Pb incorporated on the Al sublattice in Al3NiTa2 (space group R-3m) (1/12 substitution) was studied in optPBE-vdW, where its substitution energy equals 2.91 eV. PtPdMnO6 (space group P312) was studied in LDA+U, where its net magnetic moment μ equals 0.33 Bohr magnetons per atom. Within PBEsol, a (010)-oriented AlCu2Pt surface (space group C2/m) (t_film = 6.9 Å) is found to have an electron work function of 4.50 eV. Sc incorporated on the Ti sublattice in TiSiC2 (space group Pmc21) (1/8 substitution) was studied in r2SCAN+rVV10, where its substitution energy equals 0.91 eV.